DFT results

According to r2SCAN, AuHO2 [#58] (external pressure of 10 GPa) has a theoretical density of 10.28 g cm⁻³, a mean NN distance of 1.409 angstrom and a shortest interatomic distance involving Au of 2.037 angstrom.

According to PET-MAD-S 1.6 (machine-learned potential), AgF5Li4 [#166] has an E_f of -2.77 eV/atom.

At the MACE-MPA-0 (machine-learned potential) level, GeIn [#216] (external pressure of 4 GPa) shows a volume of 27.8 A^3/atom.

At the PBE level, GePdRu [#129] (-1.5% isotropic strain within the (001) plane) shows a computed band-gap energy of 0.00 eV.

At the MACE-MPA-0 (machine-learned potential) level, Se2Zr [#164] (remark: doubtful: it includes the strain energy of another functional's geometry) shows an E_f of -1.31 eV/atom.

At the PBE+U level, Ca2CoO6V [#8] shows an E_f of -2.48 eV/atom.

According to PBE, rutile O2Sn [#136] ([001] axis strained by +1.5%, remaining dimensions unchanged) has a computed minimum vertical band gap of 0.428 eV. Measurements on unstrained O2Sn (rutile, P42/mnm) find a band gap of 3.5 eV.

According to PBEsol, B4 OZn ([11-20] axis strained by +1.5%, remaining dimensions unchanged) has a mean NN distance of 1.979 angstrom, a distance from oxygen to the closest atom in its first coordination shell of 1.979 angstrom and a distance from oxygen to the furthest atom in its first coordination sphere of 1.986 angstrom.

At the PBE+D3 level, ordered CuIn0.5Al0.5O2 [#187] (external pressure of 6 GPa) (remark: doubtful: the differences between the cells may be largely numerical noise or rounding) shows a conduction-band effective mass of 0.61 m₀.

According to MACE-MPA-0 (machine-learned potential), HfZr2TiN4 [P4mm] has a G_H of 129.2 GPa, a Young's modulus (Voigt–Reuss–Hill average) of 333.1 GPa, a stiffness matrix element C11 of 432.1 GPa, a stiffness matrix element C12 of 209.7 GPa, a stiffness matrix element C13 of 148.8 GPa and a stiffness matrix element C33 of 489.2 GPa.

According to PET-MAD-S 1.6+D3(BJ) (machine-learned potential), cubic BaZrO3 [Pm-3m] (-1.5% biaxial strain in the (001) plane) has an E_strain of 7.856 meV per atom and a direction-averaged in-plane stress σ_ip (positive for tension) of -5.875 GPa.

According to GW (G0W0 from PBEsol), 3C-CGe (-2.25% biaxial strain parallel to (110), zero out-of-plane strain) has a computed band-gap energy of 2.11 eV.

According to Stillinger-Weber (force field), HgZnTe2 [P-4m2] (-1.5% biaxial strain in the (110) plane) (remark: without LO-TO splitting) has a highest optical phonon frequency at Γ of 263 cm⁻¹.

At the MACE-MPA-0 (machine-learned potential) level, Ru2Co2PdSi10 [R3m] shows a lowest zone-center optical phonon frequency (negative if imaginary) of 44.89 cm⁻¹.

At the PBE+D3(BJ) level, HfPt3S8 [#12] shows a lowest zone-center optical phonon frequency (negative if imaginary) of -62.40 cm⁻¹.

At the PBEsol level, ordered Sn0.5Ge0.5 [#164] shows a stiffness matrix element C13 of 30.92 GPa, a stiffness matrix element C33 of 103.0 GPa, a stiffness matrix element C44 of 21.23 GPa, a Poisson's ratio from the Hill-averaged bulk and shear moduli of 0.312, a Vickers hardness (empirical model) of 3.186 GPa and a longitudinal sound speed in the polycrystalline material of 3.731 km s⁻¹.